1. FeGa2Al6 in P-62m: DFT (r2SCAN) modulus of rigidity 48 GPa, Young's modulus E 123 GPa
2. Ni₃(PO₄)(P₂O₇) in P2₁/c: r2SCAN+U modulus of rigidity 44 GPa, Young's modulus E 107 GPa
3. Nd₂Co₂Ga in Immm: DFT (r2SCAN) modulus of rigidity 25 GPa, Young's modulus E 67 GPa
4. γ-Mg₁₇Al₁₂: DFT (r2SCAN) modulus of rigidity 28 GPa, Young's modulus E 71 GPa [measured: Young's modulus 75.8 GPa (β, precipitate in AZ 61 alloy, 4 mN peak load, nanoindentation)]
5. Rb6Au2Se in Immm: r2SCAN+rVV10 modulus of rigidity 5 GPa, Young's modulus E 13 GPa
6. CsMgFeF₆ in Imma: r2SCAN+U modulus of rigidity 35 GPa, Young's modulus E 88 GPa
7. double perovskite Ba₂MgMoO₆: DFT (r2SCAN) modulus of rigidity 82 GPa, Young's modulus E 205 GPa
8. LiCrVO₄ in Imma: r2SCAN+U modulus of rigidity 68 GPa, Young's modulus E 174 GPa